DFT results

At the r2SCAN+rVV10 level, the etch step *Hf + *OH + HCl(g) → *Hf-Cl + H2O(g) (HCl turning OH into H2O) on hydroxylated monoclinic HfO2 (-111) surface with 2.3 terminal OH/nm² and 2.3 bridging OH/nm² (surface area of 1.31 nm² per cell) shows a Bader charge of the reacting O atom at the transition state of -1.30 e, a Bader charge of the reacting Cl atom at the transition state of -0.59 e and a Bader charge of the reacting H atom at the transition state of 0.51 e.
According to r2SCAN-D4//ωB97X-D3(BJ), gaseous RuCl4 (remark: a ground state's spin is unsure) has an energy of the quintet relative to the singlet of -11.8 kJ/mol and an energy of the triplet relative to the singlet of 18.0 kJ/mol.